{"compound": "the reaction Al(CH3)3Cl* + Rh(CO)2* → Al(CH3)2Cl* + Rh(CH3)(CO)2* on Rh(100)", "method": "optB88-vdW//rev-vdW-DF2", "remark": "the same calculation in rev-vdW-DF2 missed its lab check; the path may rise further; a lower minimum lies just before the saddle; only an estimate, as no saddle converged; further bonds break past the saddle", "activation barrier from the separately adsorbed reactants [eV]": 0.45}
{"compound": "the reaction CHCHCCH* + O* → CHCCHC* + OH* on Ir(100)", "method": "rev-vdW-DF2", "remark": "this method missed its lab check", "activation barrier from the separately adsorbed reactants [eV]": 1.01}